[DFT (PBEsol)] GeO₆Pd₂, neutral missing oxygen atom (next to 2 Ge and 1 Pd) in a sheet, 27-site supercell, all Δμ = 0 relative to the elemental phases: formation energy = 2.61 eV
[DFT-LDA] AtBrGe (P3m1, No. 156), neutral astatine antisite on the bromine site, 27-site supercell, all Δμ = 0 relative to the elemental phases: formation energy = 0.89 eV
[DFT (r2SCAN)] Al₅Cu₇Zr (Cm, No. 8), neutral missing aluminum atom (next to 4 Al, 6 Cu and 2 Zr), 26-site supercell, all Δμ = 0 relative to the elemental phases: formation energy = 2.42 eV
[hybrid DFT (HSE06)] AsGaPt₅ (P4/mmm, No. 123), neutral gallium antisite on the arsenic site, 28-site supercell, all Δμ = 0 relative to the elemental phases (remark: doubtful: it includes the strain energy of another functional's geometry): formation energy = -0.31 eV
[hybrid DFT (HSE06)] MgLaCuGa (F-43m), neutral Ga vacancy, 32-atom cell, from the pure elements (remark: doubtful: it includes the strain energy of another functional's geometry): formation energy = 1.20 eV
[hybrid DFT (HSE06)] Ca2CoCuN2 (Pmmm), neutral N vacancy (next to 2 Co), 24-atom cell, from the pure elements (remark: doubtful: it includes the strain energy of another functional's geometry): formation energy = 4.14 eV
[DFT (r2SCAN)] GaAl5P3As3 (Pmm2), neutral Al vacancy (site 1 of 5), 24-atom cell, from the pure elements (remark: doubtful: it includes the strain energy of another functional's geometry): formation energy = 4.54 eV
[hybrid DFT (HSE06)] PtS₅SeSn₂, neutral missing tin atom (next to 6 S) in a sheet, 27-site supercell, all Δμ = 0 relative to the elemental phases: formation energy = 4.97 eV
[DFT (PBEsol)] CoIr₂Mo (Cmcm, No. 63), neutral iridium antisite on the molybdenum site, 32-site supercell, all Δμ = 0 relative to the elemental phases: formation energy = 1.55 eV
[DFT (PBEsol)] Ag₂BiF₈Sr (P1̄, No. 2), neutral missing fluorine atom (next to 1 Ag), 36-site supercell, all Δμ = 0 relative to the elemental phases: formation energy = 1.80 eV
[MS1] Sr₅Zn₆ (Cmmm, No. 65), neutral missing zinc atom (site 2 of 3), 33-atom supercell, Sr-rich conditions (remark: doubtful: it includes the strain energy of another functional's geometry): formation energy = 0.34 eV
[MACE-MPA-0 (machine-learned potential)] As₂B₅PSb₂ (Imm2, No. 44), neutral oxygen interstitial, 50-site supercell, all Δμ = 0 relative to the elemental phases: formation energy = -1.35 eV
[SevenNet-0 (machine-learned potential)] Al₃GePt₄Y₂ (P4̄m2, No. 115), neutral germanium interstitial, 30-site supercell, all Δμ = 0 relative to the elemental phases: formation energy = 1.79 eV
[DFT (PBEsol)] Cu₃In₂ (P3̄m1, No. 164), neutral missing copper atom (11-fold site), 45-atom supercell, Cu-rich conditions: formation energy = 0.27 eV
[DFT (PBEsol)] GdKO₃Pd (C2/m, No. 12), neutral missing gadolinium atom, 36-site supercell, all Δμ = 0 relative to the elemental phases: formation energy = 9.72 eV
[hybrid DFT (HSE06)] AlPt₆Zn₈ (R3̄, No. 148), neutral hydrogen interstitial, 30-site supercell, all Δμ = 0 relative to the elemental phases (remark: doubtful: it includes the strain energy of another functional's geometry): formation energy = 0.18 eV
[DFT (PBEsol)] CCoZr (P6̄2m, No. 189), neutral carbon interstitial, 27-site supercell, all Δμ = 0 relative to the elemental phases: formation energy = 0.03 eV
[DFT (PBEsol)] N₄NbTa₂Zr (P6̄m2, No. 187), neutral missing nitrogen atom (next to 3 Nb and 3 Ta), 32-site supercell, all Δμ = 0 relative to the elemental phases: formation energy = 3.17 eV
[PET-MAD-S 1.6 (machine-learned potential)] CSi₄Sn (Imm2, No. 44), neutral missing silicon atom (site 2 of 4), 30-site supercell, all Δμ = 0 relative to the elemental phases: formation energy = 0.25 eV
[DFT (PBEsol)] AgBaInP₂ (C2/m, No. 12), neutral missing indium atom, 30-site supercell, all Δμ = 0 relative to the elemental phases (remark: doubtful): formation energy = 2.01 eV
[r2SCAN+D3(BJ)] Ga4Al4AsSb7 (P1), neutral Ga-on-Al antisite (site 4 of 4), 32-atom cell, from the pure elements: formation energy = 0.11 eV
[DFT (r2SCAN)] Ga₁₂Sc₃Zr (P4/mmm, No. 123), neutral missing gallium atom (site 2 of 5), 32-site supercell, all Δμ = 0 relative to the elemental phases (remark: doubtful): formation energy = 0.57 eV
[rVV10] Al₄Cr₃ (I4/mmm, No. 139), neutral missing chromium atom (8-fold site), 35-atom supercell, Cr-rich conditions (remark: doubtful: it includes the strain energy of another functional's geometry): formation energy = 1.05 eV
[PET-MAD-S 1.6 (machine-learned potential)] FrRb₂TaTe₄ (I4̄2m, No. 121), neutral missing rubidium atom, 32-site supercell, all Δμ = 0 relative to the elemental phases: formation energy = 2.32 eV
[r2SCAN+SOC] Au₂SnSrZn (I4̄m2, No. 119), neutral missing zinc atom, 25-site supercell, all Δμ = 0 relative to the elemental phases (remark: doubtful: it includes the strain energy of another functional's geometry): formation energy = 0.59 eV
[DFT (PBEsol)] NbO₈ScSi₂ (I4̄, No. 82), neutral missing niobium atom, 48-site supercell, all Δμ = 0 relative to the elemental phases: formation energy = 16.75 eV
[DFT (PBEsol)] ordered Sn₀.₃₁₂₅Ge₀.₃₇₅Si₀.₃₁₂₅ (P3m1, No. 156), neutral missing germanium atom (site 1 of 6), 64-site supercell, all Δμ = 0 relative to the elemental phases: formation energy = 3.05 eV
[SCAN] ordered AlAs₀.₃₇₅Sb₀.₆₂₅ (Pm, No. 6), neutral missing aluminum atom (site 4 of 6), 64-site supercell, all Δμ = 0 relative to the elemental phases (remark: doubtful: it includes the strain energy of another functional's geometry): formation energy = 3.18 eV
[hybrid DFT (HSE06)] Ni₄PdPt (F4̄3m, No. 216), neutral missing palladium atom, 24-site supercell, all Δμ = 0 relative to the elemental phases (remark: doubtful: it includes the strain energy of another functional's geometry): formation energy = -0.58 eV
[PET-OMAD-S (machine-learned potential)] AlC₂N₂Nb₃ (P3m1, No. 156), neutral nitrogen antisite on the carbon site (site 1 of 2), 32-site supercell, all Δμ = 0 relative to the elemental phases: formation energy = -1.98 eV
[r2SCAN+rVV10] ordered Zr₀.₇₅Hf₀.₂₅O₂ (Pmm2, No. 25), neutral missing oxygen atom (site 1 of 6), 24-site supercell, all Δμ = 0 relative to the elemental phases (remark: doubtful: it includes the strain energy of another functional's geometry): formation energy = 6.68 eV
[DFT (PBEsol)] COZr₆ (R32, No. 155), neutral missing zirconium atom (next to 2 C), 32-site supercell, all Δμ = 0 relative to the elemental phases: formation energy = 4.13 eV